First-principles data

With r²SCAN on HSE06 geometries, we obtain for the gallium–zinc complex (Ga$_\text{Sn}$–Zn$_\text{Sn}$) in rutile tin dioxide (charge -2, spin 1/2, about Cs symmetry, nucleus: Sn with 6 O at 2.06 to 2.07 Å, 4.82 Å from the atom with the most spin, mean of 2 alike) a N↑ − N↓ in the atom's Voronoi cell of 0.000 electrons.
Calculations on the gold–chromium complex (Au$_\text{Si}$–Cr$_\text{i}$) in diamond cubic silicon in Fd$\bar{3}$m (charge -1, spin 2, about Cs symmetry, nucleus: Si with 4 Si at 2.32 to 2.42 Å and 1 Cr at 2.51 Å, 2.51 Å from the atom with the most spin) with PBEsol on HSE06 geometries (remark: not a gapped ground state in this method; sensitive to the k-mesh) yield a N↑ − N↓ in the atom's Voronoi cell of 0.106 electrons.